First-principles data

α-cristobalite SiO2(101) surface with 4.9 single silanol groups per nm², band of the O-H stretch of weakly hydrogen-bonded OH bonded to Si (the higher in wavenumber of 2 such; 2 modes per cell) at the reacting site before the step O-H* + SiMe3(NC4H8) → O-SiMe2(NC4H8)* + CH4, 1.6 nm² cell by r2SCAN+rVV10 (remark: not checked against measurements) → out-of-plane IR intensity per cell 8.4 km/mol